First-principles data

Crystal & Symmetry & Case & Theory & Remark & Result \\
\hline
rhombohedral Ag$_{2}$Al$_{7}$Mg$_{3}$ & R$\bar{3}$m, #166 & substitutional germanium on the aluminum site (GeAl) (7-fold site), 1 in 28 & HSEsol & doubtful & density of states within about 0.4 eV of the Fermi level 0.274 states/eV per atom \\
Zr2V3Mn & R-3m & Hf substituting for Zr, 1 in 8 & HSE06 & - & density of states within about 0.4 eV of the Fermi level 0.792 states/eV per atom \\
cubic FeZn$_{6}$ & Fm$\bar{3}$m, #225 & - & WC & - & density of states within about 0.4 eV of the Fermi level 0.340 states/eV per atom; spin polarisation near the Fermi level 12.71 %; largest spin moment on one atom 1.258 μB \\
orthorhombic Al$_{6}$Fe & Cmcm, #63 & substitutional antimony on the iron site (SbFe), 1 in 4 & PBEsol & - & density of states within about 0.4 eV of the Fermi level 0.425 states/eV per atom \\
orthorhombic Nb$_{2}$NiSi$_{2}$ & Immm, #71 & - & HSE06 & - & density of states within about 0.4 eV of the Fermi level 0.231 states/eV per atom \\
monoclinic CGe$_{5}$Si$_{3}$Sn$_{3}$ & Cm, #8 & neutral vacant germanium site (VGe) (site 2 of 5), 36-atom cell & r2SCAN & - & density of states within about 0.4 eV of the Fermi level 0.161 states/eV per atom \\
orthorhombic Fe$_{3}$S$_{4}$Tl$_{2}$ & Ibam, #72 & substitutional zinc on the thallium site (ZnTl), 25% Zn & PBEsol & - & density of states within about 0.4 eV of the Fermi level 0.660 states/eV per atom; spin polarisation near the Fermi level 3.51 %; net spin moment of the cell 3.328 μB; largest spin moment on one atom 1.321 μB \\
monoclinic Bi$_{4}$In$_{5}$Sn$_{2}$ & P2/m, #10 & - & HISS & - & density of states within about 0.4 eV of the Fermi level 0.420 states/eV per atom \\
tetragonal NbZn$_{6}$Zr & P4/mmm, #123 & - & HSE06 & - & density of states within about 0.4 eV of the Fermi level 0.380 states/eV per atom \\
tetragonal Ga$_{2}$PdSc$_{3}$ & P4/mmm, #123 & - & PBEsol & - & density of states within about 0.4 eV of the Fermi level 0.584 states/eV per atom; shear modulus (Hill average) 42.17 GPa; Young's modulus (Hill average) 110.4 GPa; elastic constant C11 128.0 GPa; elastic constant C12 86.73 GPa; elastic constant C13 79.69 GPa \\
hexagonal Ir$_{6}$ScSi$_{4}$ & P$\bar{6}$m2, #187 & substitutional bismuth on the silicon site (BiSi) (6-fold site), 1 in 12 & LAK & - & density of states within about 0.4 eV of the Fermi level 0.326 states/eV per atom \\
orthorhombic Pd$_{3}$S & Cmcm, #63 & substitutional molybdenum on the palladium site (MoPd) (10-fold site), 1 in 24 & HSE03 & - & density of states within about 0.4 eV of the Fermi level 0.374 states/eV per atom \\
tetragonal Ir$_{3}$Pt & P4/mmm, #123 & - & r²SCAN+rVV10 & - & density of states within about 0.4 eV of the Fermi level 0.997 states/eV per atom \\
rhombohedral Al$_{3}$LaPt$_{4}$ & R$\bar{3}$m, #166 & substitutional zinc on the aluminum site (ZnAl) (8-fold site), 1 in 21 & SOGGA & - & density of states within about 0.4 eV of the Fermi level 0.316 states/eV per atom \\
orthorhombic FeN$_{2}$ & Pnnm, #58 & substitutional phosphorus on the nitrogen site (PN), 1 in 16 & optB86b-vdW & - & density of states within about 0.4 eV of the Fermi level 0.691 states/eV per atom; spin polarisation near the Fermi level -2.41 %; net spin moment of the cell 0.198 μB; largest spin moment on one atom 0.053 μB \\
tetragonal CoRuSi$_{2}$Y$_{2}$ & P$\bar{4}$m2, #115 & - & HSEsol & - & density of states within about 0.4 eV of the Fermi level 0.379 states/eV per atom \\
MgPd6Ag5 & C2/m & neutral Ag vacancy (site 1 of 3), 36-atom cell & HSEsol & - & density of states within about 0.4 eV of the Fermi level 0.294 states/eV per atom \\
monoclinic As$_{4}$S$_{3}$Sc$_{8}$ & C2/m, #12 & - & MS-PBEl & - & density of states within about 0.4 eV of the Fermi level 0.395 states/eV per atom \\
tetragonal NbRh & P4/mmm, #123 & substitutional sodium on the rhodium site (NaRh), 1 in 16 & HSEsol & - & density of states within about 0.4 eV of the Fermi level 0.616 states/eV per atom \\
monoclinic ordered Hf$_{0.5}$Zr$_{0.5}$NbS$_{4}$ & C2/m, #12 & - & LDA & - & density of states within about 0.4 eV of the Fermi level 0.370 states/eV per atom \\
Pt10Se15STe4 & P1 & - & HSE06+D3(BJ) & - & density of states within about 0.4 eV of the Fermi level 0.171 states/eV per atom \\
trigonal CNb$_{2}$ & P$\bar{3}$m1, #164 & substitutional tin on the niobium site (SnNb), 1 in 18 & SG4 & - & density of states within about 0.4 eV of the Fermi level 0.453 states/eV per atom \\
tetragonal Ni$_{2}$P$_{2}$Sc & I4/mmm, #139 & neutral antisite scandium on the nickel sublattice (ScNi), 25-atom cell & PBEsol & - & density of states within about 0.4 eV of the Fermi level 0.411 states/eV per atom \\
cubic NNbTi$_{3}$ & Pm$\bar{3}$m, #221 & neutral vacant nitrogen site (VN), 35-atom cell & r2SCAN & - & density of states within about 0.4 eV of the Fermi level 0.721 states/eV per atom \\